DFT results

[PBE] ScIn₃O₆ [R3, No. 146], Inᵢ⁰, 30-atom cell, chemical potentials of the pure elements (remark: doubtful): formation energy = 4.72 eV
[PET-OMat-S (machine-learned potential)] Sn₄Ge₃Si₅ [Cm, No. 8], Ge_Si⁰ (site 2 of 5), 36-atom cell, chemical potentials of the pure elements: formation energy = -0.18 eV
[SCAN] half-Heusler TiPtSn, Oᵢ⁰, 24-atom cell, chemical potentials of the pure elements (remark: doubtful: it includes the strain energy of another functional's geometry): formation energy = -0.50 eV
[PET-MAD-S 1.6 (machine-learned potential)] AlInGa₂P₄ [I-42m, No. 121], Ga_In⁰, 32-atom cell, chemical potentials of the pure elements: formation energy = -0.28 eV
[PBEsol] YC₆ [P6₃/mmc, No. 194], Cᵢ⁰, in the carbon-rich limit, using a cell of 42 atoms: formation energy = 2.62 eV
[r2SCAN] W₄MoN₅ [P-6m2, No. 187], v_N⁰ (site 3 of 3), 40-atom cell, chemical potentials of the pure elements: formation energy = 0.18 eV
[SevenNet-l3i5+D3(BJ) (machine-learned potential)] MgO [P42/mnm], neutral Mg vacancy, 32-atom cell, Mg-rich: formation energy = 8.94 eV
[r2SCAN] GeSi3O8 [Cmmm], neutral O vacancy (site 1 of 3), 24-atom cell, from the pure elements: formation energy = 5.77 eV
[MACE-MPA-0+D3(BJ) (machine-learned potential)] ε-gallium selenide, Hᵢ⁰, in the selenium-rich limit, using a cell of 32 atoms: formation energy = 0.92 eV
[PBE] Sc₂GaAlO₆ [R3, No. 146], Sc_Ga⁰, 40-atom cell, chemical potentials of the pure elements: formation energy = -4.15 eV
[MACE-MPA-0 (machine-learned potential)] InGaAl₂N₄ [Pm, No. 6], Al_Ga⁰, 32-atom cell, chemical potentials of the pure elements: formation energy = -1.83 eV
[PBE+D3] HAlO2 [Cmc21], neutral O vacancy (4-fold site), under +0.8% of biaxial strain in the (010) plane, 32-atom cell, from the pure elements (remark: doubtful: it includes the strain energy of another functional's geometry): formation energy = 7.21 eV
[PBEsol] Li2InAlS4 [I-4], neutral Li vacancy (site 2 of 2), 32-atom cell, from the pure elements: formation energy = 3.94 eV
[PBEsol] Pb₂HfTiO₆ [P4mm, No. 99], v_O⁰ (next to 1 Hf), 30-atom cell, chemical potentials of the pure elements (remark: doubtful: it includes the strain energy of another functional's geometry): formation energy = 5.23 eV
[PBEsol] L10 FePt [P4/mmm], neutral Pt vacancy, 32-atom cell, Pt-rich: formation energy = 2.62 eV
[PET-OMat-S (machine-learned potential)] RhCoPtAl3 [P4mm], neutral Al vacancy (next to 4 Pt and 4 Rh), 24-atom cell, from the pure elements: formation energy = 1.64 eV
[PBE] Mg₂CdPI₂Cl [P4/mmm, No. 123], Cd_P⁰, 28-atom cell, chemical potentials of the pure elements: formation energy = 1.34 eV
[rev-vdW-DF2] MoSSe [P-6m2, No. 187], Se_S⁰, 24-atom supercell at +2% equibiaxial strain parallel to (0001), pure elements as reservoirs: formation energy = 0.44 eV
[SevenNet-l3i5 (machine-learned potential)] BaThBr₆ [Pmma, No. 51], Cuᵢ⁰, 32-atom cell, chemical potentials of the pure elements (remark: doubtful: it includes the strain energy of another functional's geometry): formation energy = 1.33 eV
[r2SCAN] Ga₃P₂As [P1, No. 1], v_P⁰ (site 1 of 4), 24-atom cell, chemical potentials of the pure elements (remark: doubtful: it includes the strain energy of another functional's geometry): formation energy = 3.25 eV
[PET-MAD-S 1.6 (machine-learned potential)] K₂Ag₂SeTe [P4mm, No. 99], Kᵢ⁰, 24-atom cell, chemical potentials of the pure elements: formation energy = 0.71 eV
[PBE] W₃MoN₄ [Cm, No. 8], v_N⁰ (next to 6 W), 24-atom cell, chemical potentials of the pure elements: formation energy = -0.15 eV
[rSCAN] ZrMoS₄ [Pmma, No. 51], v_S⁰ (next to 1 Mo and 2 Zr), 24-atom cell, chemical potentials of the pure elements (remark: doubtful: it includes the strain energy of another functional's geometry): formation energy = 2.03 eV
[PBEsol] t-zirconia, Zrᵢ⁰, in the zirconium-rich limit, using a cell of 24 atoms: formation energy = 2.64 eV